At the harmonic transition-state theory on rev-vdW-DF2 level, CCC* → C2* + C* on Ni(111) (remark: this method missed its lab check on barriers; the surface itself rearranges) shows a base-10 logarithm of the forward reaction rate constant in s⁻¹ at 200 °C of -1.9, a base-10 logarithm of the forward reaction rate constant in s⁻¹ at 300 °C of 0.7 and a base-10 logarithm of the forward reaction rate constant in s⁻¹ at 400 °C of 2.5.
At the r2SCAN+rVV10 level, the reaction O-H* + SiH2(NEt2)2 → O-SiH2(NEt2)* + HNEt2 (first ligand exchange) on hydroxylated monoclinic ZrO2(-111), with 2.3 terminal OH, 2.3 bridging OH and 2.3 H2O per nm² (1.33 nm² cell) (remark: this method missed its lab check on barriers; a higher saddle may lie on the way; the saddle covers only part of the step) shows an activation barrier relative to an intermediate of 0.27 eV, a transition-state energy relative to the separated reactants of -1.24 eV, an Ea,rev (from adsorbed products) of 0.18 eV and an overall energy barrier including desorption (largest rise from any state to a later one) of 0.65 eV.
According to r2SCAN, H-free amorphous silicon oxycarbide (9% C) with one extra Ni atom (charge state +1, averaged over the lowest-energy site in each cell) (remark: this method missed its lab check; the glass is a bond-switching model) has a nearest-neighbor distance of Ni of 1.93 Å.
At the r2SCAN+rVV10 level, the etch step *RuF4 + *F → RuF5(g) (the Ru is an adatom, and takes F from the terrace) on Ru(10-10) bearing 1.1 terrace F per nm² (cell area 0.92 nm²) (remark: not checked against measurements; other bonds change too; r2SCAN+rVV10's magnetism here may be an artefact; the open-shell product is less sure) shows a desorption energy of the gas-phase product from its most stable adsorbed configuration found of 6.00 eV.
According to rev-vdW-DF2, one nickel atom incorporated substitutionally on the titanium sublattice 4.5 Å beneath the C49-TiSi2(021) surface terminated by silicon (a < c < b setting, Ni displaced off-site) (remark: this method missed its lab check on pure metals; the real surface would probably be partly covered by its own adatoms) has a substitutional defect formation energy E_f (μ_Ni from ferromagnetic bulk Ni, μ_Ti from bulk Ti) of 2.47 eV.
According to r2SCAN, an O atom (bonded to 1 In and 2 Ga; 2.80 Å from the defect) at interstitial H (charge -1; as a hydroxyl; nearest metals Ga at 2.3 Å, Zn at 2.6 Å, In at 2.7 Å, Ga at 2.7 Å and Ga at 3.0 Å) in amorphous In-Ga-Zn oxide (In:Ga:Zn = 3:2:1) (remark: such values missed their lab check; a learned potential made the glass; it may ionize in a larger cell; metals trap two of the electrons, and in HSE06 such forms are almost never as stable as charge +1) has a ¹⁷O NMR quadrupolar coupling parameter C_Q of 5.41 MHz and an EFG asymmetry parameter η of 0.47.
According to optB88-vdW//rev-vdW-DF2, the bond-breaking step that turns adsorbed CH3NH2 into adsorbed CH3NH plus hydrogen adatom on Al/Ru-terminated RuAl(110) (remark: not checked against measurements) has a ΔE_rxn (species adsorbed separately) of -0.14 eV.
According to r2SCAN, diffusion of the interstitial H along the coincidence interface of Al3Sc(111) with Ru(0001) (matched at 3:13 surface cells, rotated by 16.1°, Ru strained by 2.7% and 2.7%) (remark: this method missed its lab check; an idealized interface) has a ΔEm ([10-1]) of 0.39 eV, a ΔEm ([-12-1]) of 0.39 eV, a lowest-direction migration energy relative to bulk of 0.24 eV and a migration barrier in the easiest direction minus the bulk's, plus the segregation energy of -0.41 eV.
At the harmonic transition-state theory on r2SCAN+rVV10//rev-vdW-DF2 level, the reaction cyclo[CCCH2CH2CCCHCH]* → cyclo[CCCH2CHCCCHCH]* + H* on Ir(100) (remark: the same calculation in rev-vdW-DF2 missed its lab check on barriers) shows a base-10 logarithm of the forward reaction rate constant in s⁻¹ at 200 °C of 5.0, a base-10 logarithm of the forward reaction rate constant in s⁻¹ at 300 °C of 6.3, a base-10 logarithm of the forward reaction rate constant in s⁻¹ at 400 °C of 7.3 and a 300 °C reverse rate constant per site at unit coverages, log10(k/s⁻¹) of 3.5.
At the r2SCAN level, an O atom (bonded to 2 Ga and 1 Zn; 3.72 Å from the defect) at an O vacancy (charge +2; the missing O was bonded to 3 Ga; nearest metals Ga at 1.8 Å, Ga at 2.4 Å, Ga at 2.6 Å, Ga at 2.9 Å and Ga at 3.3 Å) in Ga-Zn-O in the amorphous phase (Ga:Zn at. ratio 5:1) (remark: not checked against measurements; a learned potential made the glass; includes a lasting rearrangement of the glass; without the cell's charged background, about 0.2 eV higher per unit of positive charge; with the core hole its sign may differ) shows an O 1s binding energy shift without final-state effects, relative to the O average in the defect-free film of -0.03 eV and an initial-state chemical shift of the O 1s XPS binding energy from the same atom's defect-free value of 0.08 eV.
At the PBEsol level, Bi at the Σ19 (116)[1-10] STGB in bcc Mo (A = 0.61 nm² per solute) (remark: only its sign in r2SCAN was checked against measurements) shows a Δ(2γ_int) per solute atom in the Rice-Wang model, solute at its most stable site on either fracture surface (negative = embrittling) of -2.52 eV.
At the rev-vdW-DF2 level, the reaction SiH3F* → SiH2F* + H* on Si-terminated ZrSi2(021) (axes c < a < b) (remark: the barrier may be too low, as DFT didn't follow the whole path) shows a Si-H bond length in the transition state (breaking bond) of 1.73 Å, an imaginary frequency of the transition state (magnitude, rigid slab) of 264 cm⁻¹, a net Bader charge of the adsorbate at the transition state of -0.34 e and a ZPE correction to Ea,fwd of -0.07 eV.
According to HSE06 on r2SCAN geometries, an O atom (bonded to 1 In and 2 Ga at 1.83 to 2.12 Å) (the higher in coupling of 2 such) in In-Ga-O in the amorphous phase (In:Ga at. ratio 1:2) (defect-free quenched configuration #8) (remark: such values missed their lab check; a learned potential made the glass) has a ¹⁷O NMR quadrupolar coupling parameter C_Q of 6.47 MHz.
At the RPBE//r2SCAN+rVV10 level, the removal of one surface atom as H2O(g) on initially clean monoclinic WO3(001) with 5.5 HCl per nm² adsorbed (cell area 1.08 nm²) (remark: not checked against measurements; an upper bound) shows a ΔE_rem (minimum over sites found, any ligands supplied by the surface) of 0.61 eV.
According to rev-vdW-DF2, Zn_5 cluster on 1L-MoS2 (not reacted with the substrate) (remark: the same calculation in r2SCAN+rVV10 missed its lab check; a larger cell may hold a lower, longer shape) has an E(heaped or upright) − E(flat-lying) of 0.12 eV.
At the PBEsol on r2SCAN geometries level, Ge in solid solution in cubic NiSi2 [Fm-3m, #225] (element-rich limits at μi = μi(pure element) or where a vacancy formation energy reaches zero, other compounds neglected) (remark: not checked against measurements) shows a Ni-rich equilibrium activation enthalpy of interstitial diffusion, with its most stable site as the zero of energy of 5.24 eV and a Si-rich equilibrium activation enthalpy of interstitial diffusion, with its most stable site as the zero of energy of 4.57 eV.
According to r2SCAN on r2SCAN+rVV10 geometries, the reaction B-N + HCl → B-Cl + H-N of one molecule with one B-N bond in amorphous sp²-bonded BN (at one 1.44 Å bond picked as typical, with the attacked B bonded to 3 N, and the leaving N to 3 B at angles of 110° and 119° to the bond) (remark: barely checked against measurements; the glass is a bond-switching model; probably about 0.2 eV too low, to judge by coupled cluster on molecules; the highest of 2 saddles; a higher saddle may lie on the way) has a relative TS energy ΔETS (w.r.t. the gas-phase reactant and guest-free glass) of 2.49 eV and an activation energy Ea from the lowest-energy pre-reaction state at the bond of 1.86 eV.
At the PBEsol level, the band of the C-C stretch of CH3 bonded to C (mixed with the rock of CH3 bonded to C; the higher in wavenumber of 2 such; 3 modes per cell) at the reacting site after the step Si-H* + Hf(NEtMe)4 → Si-Hf(NEtMe)3* + HNEtMe on H-saturated Si0.5Ge0.5(100)-(2×1) with one H per dimerized surface atom (simulation cell of 1.2 nm²) (remark: one random arrangement of the alloy; the product may have lower forms) shows an ω_harm (intensity-weighted mean) of 1045 cm⁻¹.
According to ωB97X-D3(BJ), the transition state of the gas-phase protolysis MoHCp2(OH) + H2O → MoCp2(OH)2 + H2 (along the singlet reaction coordinate) has a H–H distance of the bond being formed of 1.00 Å and a Mayer bond order of the nascent H–H bond of 0.42.
At the HISS + one-dimensional multiphonon theory with HSE06 coupling level, an interstitial lithium atom complexed with a substitutional platinum impurity in diamond cubic Si [Fd-3m, #227] (overall spin moment 1 μB when the defect charge is 0, 2 μB when it is -1) (remark: the spin is unsure; such values missed their lab check badly, and real capture can be far faster) shows an electron capture cross section by direct multiphonon emission at room temperature for the defect in charge state 0 of 4.2e-17 cm².
According to HSE06, interstitial H (charge 0; as H on metal; nearest metals Zn at 1.7 Å, Zn at 1.8 Å, In at 2.9 Å, In at 3.3 Å and In at 3.5 Å) in non-crystalline In–Ga–Zn oxide with [In]:[Ga]:[Zn] = 2:1:2 (remark: not checked against measurements; a learned potential made the glass; the structure isn't a minimum in HSE06) has an energy above the mean of the adjacent charge states, positive if this form is never stable, only the hydride counted at -1 of 2.00 eV.
At the rev-vdW-DF2//r2SCAN+rVV10 level, the reaction Ta(NMe2)5 → Ta(NMe2)4* + NMe2* (dissociative adsorption) on bare anatase TiO2(101) (1.16 nm² cell) (remark: not checked against measurements) shows an adsorption energy prior to reaction, negative for binding of -1.05 eV, a ΔE_rxn from the separated reactants to the product of -1.30 eV and an energy of the product at the best site found, relative to the separated reactants of -2.02 eV.
At the B2GP-PLYP-D3(BJ)//ωB97X-D3(BJ) level, the gas-phase dissociative ionization e⁻ + SbH2(OtBu) → SbH(OtBu) + H⁺ + 2 e⁻ (remark: not checked against measurements) shows a thermochemical threshold at 0 K of 16.19 eV.
According to ωB97X-D3(BJ), the transition state of the gas-phase ligand exchange Ni(CH2CHCH2)Cp + SiH(CH3)3 → NiHCp + Si(CH2CHCH2)(CH3)3 (via the spin-triplet route) has a modulus of the imaginary frequency ω‡ of 94 cm⁻¹, an additional inter-reactant Ni–Si bond distance of 2.57 Å, a MBO of the extra Ni–Si bond between the two reactants of 0.32, a total Hirshfeld charge of the reactant 1 fragment of 0.12 e and a spin density summed over the first reactant's atoms of 1.86.
At the rev-vdW-DF2 level, the reaction NH* → H* + N* on Al/Cu-terminated θ-CuAl2(101) shows a N-H bond length in the transition state (breaking bond) of 1.63 Å, an imaginary frequency of the transition state (magnitude, rigid slab) of 1077 cm⁻¹, a net Bader charge of the adsorbate at the transition state of -2.30 e and a ZPE correction to Ea,fwd of -0.20 eV.
At the r2SCAN level, ruthenium substituting for magnesium in MgAl2O4 spinel [Fd-3m, #227] shows a nearest-neighbour distance dNN of Ru (neighbour: O), charge -1 of 2.13 Å, a displacement of Ru from the lattice site in charge state -1 of 0.01 Å, a nearest-neighbour distance dNN of Ru (neighbour: O), charge -2 of 1.97 Å and a displacement of Ru from the lattice site in charge state -2 of 0.72 Å.
According to HSE06, palladium substituting for magnesium in cubic MgZn3Se4 [P-43m, #215] (ordered alloy) has a nearest-neighbour distance dNN of Pd (neighbour: Se), charge +1 of 2.47 Å, a displacement of Pd from the lattice site in charge state +1 of 0.01 Å, a nearest-neighbour distance dNN of Pd (neighbour: Se), charge 0 of 2.48 Å, a displacement of Pd from the lattice site in charge state 0 of 0.21 Å, a nearest-neighbour distance dNN of Pd (neighbour: Se), charge -1 of 2.52 Å and a displacement of Pd from the lattice site in charge state -1 of 0.02 Å.
According to r2SCAN, interstitial vanadium diffusion in tetragonal Ta4N3 [I4/mmm, #139] (vacancy-ordered rock-salt structure) has a vanadium Bader net charge in the minimum-energy state of 0.45 e, a local magnetic moment on V in the most stable configuration of 0 μB, a defect-induced volume change upon relaxation, lowest-energy state of 14.3 Å^3, a minimum V-N distance in the ground state of 2.18 Å and a minimum V-Ta distance in the ground state of 2.27 Å.
According to r2SCAN+rVV10, the reaction O-Cu(hfac)* + H2O → O-Cu(OH)* + Hhfac (co-reactant's ligand exchange; following O-H* + Cu(hfac)2 → O-Cu(hfac)* + Hhfac; the grafted Cu is bonded to one O of the surface) on α-cristobalite SiO2(101) with 4.9 single Si-OH groups per nm² (surface supercell of 1.63 nm²) has a difference in zero-point energy between the transition state and the adsorbed state of -0.16 eV, a zero-point correction to ETS, with the separated reactants as the zero of energy of -0.03 eV, a change in the pre-reaction adsorption energy on including ZPE of 0.14 eV and a zero-point vibrational energy (ZPVE) correction to the reaction energy between separated reactants and separated products of 0.10 eV.
At the LC-ωPBE-D3(BJ)/SMD//B3LYP-D4 level, the aqueous oxidation of the Si-H bond of SiH(GeH3)2-H (a cluster model of SiGe) by H2O2 with F⁻ (3 further explicit waters, etchant at 1 mol/L, its parts already together, multistep oxidation) (remark: this method missed its lab check) shows a Gibbs energy of activation at 25 °C taken as the largest increase from the reactants or any preceding minimum of 154.4 kJ/mol and a per-bond log10 TST rate (rate in s⁻¹) for 1 M preassociated etchant at T = 25 °C of -14.3.
According to r2SCAN, cubic VN [Fm-3m, #225] (under uniaxial tension along [111], all other stress components relaxed) (remark: in r2SCAN the structure is unstable, or nearly so, even before it's strained) has a strain energy at 15% tensile strain of 176.2 meV atom⁻¹, a strain energy at 17.5% tensile strain of 234.3 meV atom⁻¹, a strain energy at 20% tensile strain of 301.6 meV atom⁻¹, a strain energy at 22.5% tensile strain of 378.1 meV atom⁻¹, a strain energy at 25% tensile strain of 463.3 meV atom⁻¹ and a strain energy at 27.5% tensile strain of 556.1 meV atom⁻¹.
At the r2SCAN on HSE06 geometries level, tantalum substituting for hafnium complexed with tin substituting for hafnium in monoclinic HfO2 (charge 0, spin 1/2, about C1 symmetry, nucleus: O with 2 Hf at 2.03 to 2.10 Å and 1 Sn at 2.05 Å, 2.05 Å from the atom with the most spin) (remark: this charge is never the stable one; in a test radical the isotropic part was over 25% off the all-electron value) shows a ¹⁷O isotropic hyperfine coupling constant of -58.7 MHz and an anisotropic ¹⁷O hyperfine coupling constant b (A∥ = a + 2b) of -8.56 MHz.